DFT results

SbNbSe₄, Pb substitutional on Sb in a sheet, +3% in-plane biaxial strain, 25% Pb doping; PBE; work function: 5.5 eV
YSc6AlN8 in C2/m, neutral N vacancy (next to 5 Sc and 1 Y), 32-atom cell, from the pure elements; LAK (remark: doubtful: it includes the strain energy of another functional's geometry); defect formation energy: 4.1 eV
TaNbO₅ in P2₁/m, No. 11, (010)-oriented surface, 5.8 Å thick film; LDA; calculated smallest direct gap: 2.338 eV
HfZrO4 in P21/c; PBE; energy of formation: -3.5 eV/atom
ordered InSe₀.₅S₀.₅ in R3m, No. 160, 2D slab, 3-layer slab; HSE06@PBE (remark: doubtful); ionization energy: 6.4 eV
Zr₄PtZn in C2/m, No. 12, (100)-oriented surface, 10.7 Å thick film; PBE; calculated band gap: 0.0 eV
hcp Al in P63/mmc, (0001) surface, 9.4 Å film; WC (remark: doubtful); density of states within about 0.2 eV of the Fermi level: 0.503 states/eV per atom
BaMg2P2 in P-3m1, Ag substituting for Mg, 1 in 12; PBEsol; substitution energy: 1.9 eV